Task: estimate the transition-state theory on rev-vdW-DF2//r2SCAN+rVV10 result for the reaction O-H* + ZrCp(NMe2)3 → O-Zr(C5H5)(NMe2)2* + HNMe2 (ZrCp(NMe2)3 = (cyclopentadienyl)tris(dimethylamido)zirconium) at a full inhibitor layer of aniline (bound by aniline + OH* → C6H6N* + H2O; 4.2 per nm²) on amorphous HfO2 with 6.7 OH/nm² (cell footprint 1.19 nm², gas pressure set to 10 Pa) (remark: not checked against measurements; a surface atom is drawn up, over an unknown barrier; from a constrained structure, not a true saddle; one patch of a glass that a learned potential made; with estimated vibrations).
Answer: activation energy for reaction out of the adsorbed state from the Arrhenius equation at 250 °C 2.07 eV, log10 of the surface reaction rate constant relative to the adsorbed state, k in s⁻¹, T = 250 °C -10.2, log10(k_rev/s⁻¹) at 250 °C 11.5 and log10 of the reaction probability at 250 °C -24.0

Task: estimate the rev-vdW-DF2//r2SCAN+rVV10 result for the reaction O-H* + Mo(MeCp)(CO)2(NO) → O-Mo(CO)2(NO)* + MeCpH (Mo(MeCp)(CO)2(NO) = dicarbonyl(methylcyclopentadienyl)(nitrosyl)molybdenum) at a full inhibitor layer of bis(dimethylamino)dimethylsilane (bound by SiMe2(NMe2)2 + H* → SiC4H12N* + C2H7N; 2.1 per nm²) on amorphous SiO2 with 4.1 OH/nm² (surface cell area 1.45 nm²) (remark: not checked against measurements; from a constrained structure, not a true saddle; one patch of a glass that a learned potential made; the slab has a lower form).
Answer: TS energy relative to separated reactants 1.30 eV, activation barrier from the adsorbed state 2.01 eV and shift of the transition-state energy by the inhibitor, inhibited less uninhibited surface, each at its best site 0.52 eV

Task: estimate the transition-state theory on r2SCAN+rVV10 result for the reaction C4H11O3Si* + H2O → Si(nBu)(OH)3 + OH* at a full inhibitor layer of butyltrihydroxysilane (bound by Si(nBu)(OH)3 → SiC4H11O3* + ½ H2; 5.1 per nm²) on bare (0001) face of ruthenium (cell footprint 1.57 nm², gas pressure set to 10 Pa) (remark: this method missed its lab check on layers' densities and losses; a lower path may exist; an upper limit).
Answer: log10(net TOF / s⁻¹) at 150 °C, without competing reactions -5.9, log10(net TOF / s⁻¹) at 250 °C, without competing reactions -3.9, log10(net TOF / s⁻¹) at 350 °C, without competing reactions -3.2 and log10(net TOF / s⁻¹) at 450 °C, without competing reactions -2.6

Task: estimate the r2SCAN+rVV10 result for HfCl4 adsorbed on a full inhibitor layer of benzoic acid (bound by PhCOOH → C7H5O2* + ½ H2; 2.0 per nm²) on bare W(110) (1.48 nm² cell) (remark: the inhibitors move aside, over an unknown barrier).
Answer: nearest-neighbor distance from the molecule's Cl to surface W 2.59 Å, closest approach of the molecule's Hf to any inhibitor O atom 2.07 Å, height of the precursor Hf atom above the topmost heavy atom of the undisturbed layer 2.3 Å and Bader net charge of the adsorbate -0.08 e

Task: estimate the r2SCAN+rVV10 result for tris(tert-butoxy)(hydroxy)silane adsorbed on bare Cu(111) (1.48 nm² cell).
Answer: ΔE_ads for the molecularly adsorbed state (negative = stable) -1.31 eV

Q: What does r2SCAN+rVV10 give for the reaction Mo(CO)6 → Mo(CO)5* + CO* at a full inhibitor layer of diethyl sulfide (bound by Et2S → C2H5S* + C2H5*; 2.6 per nm²) on bare Mo(110) (1.54 nm² cell) (remark: not checked against measurements; other bonds change too; the inhibitors move aside, over an unknown barrier)?
A: The ΔE_rxn (separated reactants → adsorbed products) is -2.53 eV.

Q: What does optB88-vdW//r2SCAN+rVV10 give for MoO2Cl2 adsorbed on a full inhibitor layer of acetic acid (bound by AcOH + OH* → C2H3O2* + H2O; 4.1 per nm²), less one molecule per cell, on amorphous MoO3, OH coverage 4.1 nm⁻² (native MoOx model) (surface cell area 1.46 nm²) (remark: not checked against measurements; a structure isn't fully relaxed; one patch of a glass that a learned potential made; the reference layer relaxed to a lower form)?
A: The ΔE_ads for the molecularly adsorbed state (negative = stable) is -0.68 eV.

Q: What does optB88-vdW//r2SCAN+rVV10 give for the reaction Co(C5H5)* + H2 → CoH* + CpH on amorphous Si3N4 with 4.3 NH2 and 4.3 NH per nm², carrying the product of N-H* + CoCp2 → N-Co(C5H5)* + CpH (surface cell area 1.16 nm²) (remark: not checked against measurements; its edge-sharing tetrahedra may be unusually reactive; one patch of a glass that a learned potential made; the precursor's own reaction is doubtful; the reference surface relaxed to a lower form; the slab has a lower form)?
A: The TS energy relative to separated reactants is 0.40 eV, the ΔE_rxn (separated reactants → adsorbed products) is 0.33 eV, the energy of the separated products relative to the separated reactants is 1.52 eV, the energy of the separated products relative to the separated reactants, with surface annealing is 1.77 eV and the product desorption energy is 1.18 eV.